DFT results

compound  symmetry  theory  result
RaIr<sub>2</sub>P<sub>2</sub>  P3<sub>2</sub>21  r2SCAN meta-GGA  V/N 20 Å³/atom
Sr<sub>16</sub>HgHf<sub>7</sub>O<sub>32</sub>  P2/m  r2SCAN meta-GGA  bulk modulus K 125 GPa
Ba<sub>4</sub>Ag<sub>3</sub>Si<sub>20</sub>  R3c  r2SCAN meta-GGA  bulk modulus K 76 GPa
CaSiP<sub>2</sub>  Fdd2  r2SCAN meta-GGA  density 2.48 g/cm^3; atomization energy per atom 4.19 eV per atom